First-principles data

compound & symmetry & case & theory & remark & result \\
\hline
Cu & Fm$\bar{3}$m & chlorine interstitial migration & DFT-r2SCAN & not checked against measurements; the small cell strains the interstitial, raising its energy; the small cell strains the saddle, raising its energy & activation barrier for 3D migration neglecting zero-point vibrational energy 0.32 eV; 3D migration energy barrier E$_{m}$ with zero-point correction 0.31 eV \\
Ir & Fm$\bar{3}$m & sulfur interstitial migration & DFT-r2SCAN & not checked against measurements; the small cell strains the interstitial, raising its energy; the small cell strains the saddle, raising its energy & activation barrier for 3D migration neglecting zero-point vibrational energy 1.88 eV; 3D migration energy barrier E$_{m}$ with zero-point correction 1.87 eV \\
NiSi & Pnma & P migration by the interstitial mechanism, at rest P takes a site of Ni and pushes that atom out & PBEsol on rescaled r2SCAN geometries & not checked against measurements; reaching this path from the most stable site may cost more & activation barrier for 3D migration neglecting zero-point vibrational energy 1.78 eV; ZPE-corrected 3D migration barrier (ZPE from r2SCAN) 1.76 eV \\
intermetallic PtAl$_{2}$ & Fm$\bar{3}$m & nitrogen interstitial migration & r2SCAN+rVV10 on rescaled r2SCAN geometries & not checked against measurements; a lower, broken-up form of the interstitial isn't counted & activation barrier for 3D migration neglecting zero-point vibrational energy 0.54 eV; ZPE-corrected 3D migration barrier (ZPE from r2SCAN) 0.52 eV \\
Mo & Im-3m & F migration by the interstitial mechanism & DFT-r2SCAN & not checked against measurements & activation barrier for 3D migration neglecting zero-point vibrational energy 0.19 eV; 3D migration energy barrier E$_{m}$ with zero-point correction 0.17 eV \\
intermetallic CoAl & Pm$\bar{3}$m & sulfur interstitial migration & DFT-r2SCAN & not checked against measurements; run without spin, though r2SCAN would give the crystal moments; the small cell strains the interstitial, raising its energy; the small cell strains the saddle, raising its energy & activation barrier for 3D migration neglecting zero-point vibrational energy 0.58 eV; 3D migration energy barrier E$_{m}$ with zero-point correction 0.56 eV \\
niobium nitride (Nb$_{2}$N) & P$\bar{3}$1m & hydrogen interstitial migration & PBEsol on rescaled r2SCAN geometries & not checked against measurements; reaching this path from the most stable site may cost more & activation barrier for 3D migration neglecting zero-point vibrational energy 1.04 eV; ZPE-corrected 3D migration barrier (ZPE from r2SCAN) 1.11 eV \\
titanium nitride (TiN) & Fm$\bar{3}$m & oxygen interstitial migration & r2SCAN+rVV10 on rescaled r2SCAN geometries & not checked against measurements & activation barrier for 3D migration neglecting zero-point vibrational energy 1.31 eV; ZPE-corrected 3D migration barrier (ZPE from r2SCAN) 1.26 eV \\